First-principles data

Al2GeO5 (space group Cmcm), species: H2O by r²SCAN -> energy given off on taking up H2O 0.85 eV per molecule, mass that the first step takes up as H2O 8.7 %
TaSc3N4 (space group P63/mmc) by the RPA on the bulk modulus (on r2SCAN's orbitals) -> bulk modulus by the RPA 250 GPa
GaZn3 (space group Pm-3m) by the RPA on formation and cohesion (on r2SCAN's orbitals) -> cohesive energy by the RPA 1.47 eV per atom, formation energy by the RPA 0.04 eV per atom
barium orthothiophosphate (Ba3P2S8) (space group P-3m1), (10-11) slab by r²SCAN -> ionization potential 5.41 eV
C18H5BO2NSClF10 (space group P-1), (110) slab by r2SCAN+rVV10 -> surface energy 0.12 J/m²
InScTe3 (space group Cmc21) by r2SCAN+rVV10 -> net magnetic moment 0.00 μB per atom
Mn2YGe2 (space group I4/mmm) by r²SCAN -> volume 18.1 Å³ per atom
Pr2Sm3Sn4 (space group P21/c), (100) surface by r²SCAN -> surface energy 0.93 J/m²
S (space group Pnnm), scheme: MBD, parts: molecules by HSE06 without dispersion (on r2SCAN+rVV10's structures) -> lattice energy in HSE06 without a dispersion term -21.2 kJ/mol
GaAl3Sb4 (space group P-43m) by HSEsol -> volume 28.6 Å³ per atom
sulvanite-type copper vanadium telluride by HSE -> theoretical band gap 1.10 eV
SmCuP2 (space group I4/mmm), (114) surface by r²SCAN -> work function 4.05 eV
Ag5Se3 (space group P-1) by r²SCAN -> net magnetic moment 0.00 μB per atom
ordered BeTe0.75Se0.25 (space group P-4m2) by diffusion Monte Carlo on cohesion (with LDA's fixed nodes, against r2SCAN+rVV10) -> correction by diffusion Monte Carlo to the cohesive energy -0.23 eV per atom
Cr5GaSe8 (space group F-43m) by PBEsol+DMFT at 600 K with a fixed double counting, paramagnetic -> paramagnet's gap by DMFT 0.5 eV, largest instantaneous local moment along one axis by DMFT 4.54 μB, lasting local moment by DMFT 4.47 μB
Ag6BaAs2 (space group P4/mmm) by r²SCAN -> volume 21.1 Å³ per atom